Computed values

| Crystal | Space group | System | Functional | Remark | Result |
|---|---|---|---|---|---|
| tetragonal Ni2PdSc | P4/mmm, No. 123 | Cu substituting for Pd, 1 in 8 | EV93 | - | density of electronic states g(E) within roughly 0.4 eV on either side of the Fermi level 0.845 states/eV per atom; largest single-site spin moment (m_max) 0.241 μ_B |
| Mo6SnPb | Pm-3 | - | AM05 | - | density of electronic states g(E) within roughly 0.4 eV on either side of the Fermi level 0.611 states/eV per atom |
| trigonal WTaSSe3 | P-3m1, No. 164 | neutral W-on-Ta antisite, 36-atom cell, from the pure elements | MS-PBEl | doubtful: it includes the strain energy of another functional's geometry | defect formation energy 0.69 eV |
| orthorhombic YTeO | Cmce, No. 64 | - | r2SCAN meta-GGA | - | density of electronic states g(E) within roughly 0.4 eV on either side of the Fermi level 0.186 states/eV per atom |
| trigonal TiCuNaF6 | P312, No. 149 | - | PBE0 | doubtful: it includes the strain energy of another functional's geometry | mixing enthalpy with respect to P-31m Na2TiF6 and P-31m Cu2TiF6 3.020 meV per atom |
| B19 AuTi | Pmma, No. 51 | - | AM05 | - | magnetization M 0.29 μB per atom |
| (1 0 0)-oriented tetragonal AgHfGe2 surface | P4/nmm, No. 129 | 3.8 Å film | r2SCAN meta-GGA | - | density of electronic states g(E) within roughly 0.2 eV on either side of the Fermi level 0.542 states/eV per atom |
| monoclinic Nb2Ta4C5 | C2/m, No. 12 | - | r2SCAN meta-GGA | - | density of electronic states g(E) within roughly 0.4 eV on either side of the Fermi level 0.332 states/eV per atom |
| (0001)-oriented hexagonal Rh3V surface | P63/mmc, No. 194 | 8.5 Å film | DFT (PBEsol) | - | surface energy 2.68 J m-2 |
| hexagonal ZnNb4C2P | P-6m2, No. 187 | neutral vacant P site, 32-atom cell, from the pure elements | HSE06 hybrid DFT | doubtful: it includes the strain energy of another functional's geometry | defect formation energy 3.21 eV |
| cubic CoRb3H6 | Fm-3m, No. 225 | - | HISS+SOC | - | computed band gap Eg 5.35 eV |
| (1 1 0)-oriented tetragonal CoFe6 surface | I4/mmm, No. 139 | 9.9 Å film | MACE-MPA-0 (machine-learned potential) | - | surface energy 2.42 J m-2 |
| (11-20)-oriented hexagonal NiRbBr3 surface | P63/mmc, No. 194 | 14.5 Å film | DFT (PBEsol) | not the ground state | valence band maximum below the vacuum level 5.20 eV |
| SrCaTi2N4 | P4mm | neutral Ti vacancy (site 1 of 2), 32-atom cell | MGGAC | doubtful | M_tot per cell 3.958 μ_B |
| (1 0 0)-oriented monoclinic SnSeTe surface | C2/m, No. 12 | 17.5 Å film | DFT (PBEsol) | - | work function Φ 5.13 eV |
| 2H-TaS2 | P63/mmc, No. 194 | I substituting for S, 1 in 16 | DFT-LDA | doubtful: it includes the strain energy of another functional's geometry | energy of substitution 0.26 eV |
| (10-10)-oriented trigonal K2CsAt3 surface | P-3m1, No. 164 | 18.1 Å film | PET-MAD-S 1.6+D3(BJ) (machine-learned potential) | - | surface energy 0.28 J m-2 |
| monoclinic Sn2TaZrSe8 | P2/m, No. 10 | 2D sheet, 1 layer | HSE06+D3(BJ) | doubtful: it includes the strain energy of another functional's geometry | ΔHf -0.62 eV per atom |
| GaAl3P2As2 | P3m1 | (11-20) surface, 3.9 Å film | HSE06 hybrid DFT | - | average nearest-neighbor distance 2.332 Å; vertical distance between the film's topmost and bottommost nuclei 2.514 Å; smallest interatomic separation 2.291 Å |
| trigonal Cu2Pd3Mg | P-3m1, No. 164 | - | PET-MAD-S 1.6 (machine-learned potential) | - | ΔHf -0.36 eV per atom |
| (0 0 1)-oriented orthorhombic PtZrGe surface | Pnma, No. 62 | 15.3 Å film | DFT (PBEsol) | - | surface energy 2.34 J m-2 |
| Nb3Si2 | P4/mbm | - | r2SCAN meta-GGA | - | density of electronic states g(E) within roughly 0.4 eV on either side of the Fermi level 0.547 states/eV per atom |
| (10-10)-oriented hexagonal Al6Zn2Rh surface | P-62m, No. 189 | 18.4 Å film | mBEEF | - | work function Φ 4.60 eV |
| AgCd2AlTe4 | I-42m | - | MS2 | doubtful: it includes the strain energy of another functional's geometry | ΔHf -0.37 eV per atom |